Computed values

formula  symmetry  method  theoretical optical absorption onset relative to Eg [eV]  direct optical absorption onset E_onset at 10 μm⁻¹ [eV]  α_direct at λ = 589 nm [per μm]  theoretical maximum power conversion efficiency of a 0.5 μm thick solar cell from direct absorption [%]
Rb2HgPdBr6  I4/mmm  r2SCAN+rVV10 shifted to the HSE06 gap  0.23  1.75  29  23.8
LiBiPd2O4  P4/nmm, tetragonal  r2SCAN shifted to the HSE06 gap  0.58  2.90  0.00  11.8
Sr3Ca5Mn5Ti3O24  P1  r2SCAN+U shifted to the HSE06 gap  0.19  2.83  0.00  12.3
CsRb2Pb2Br7  C2/m, monoclinic  r2SCAN+rVV10 shifted to the HSE06 gap  0.01  3.22  0.00  10.3
Ba8P5I  I-4, tetragonal  r2SCAN+rVV10 shifted to the HSE06 gap  0.08  2.27  5.1  25.3
AcZnAsO  P4/nmm, tetragonal  r2SCAN shifted to the HSE06 gap  1.58  3.06  0.089  4.6
C9H6O  P212121  r2SCAN+rVV10 shifted to the HSE06 gap  0.15  3.75  0.00  1.5
Li3Fe3O8  C2/m, monoclinic  r2SCAN+U shifted to the HSE06 gap  0.59  2.39  1.2  13.8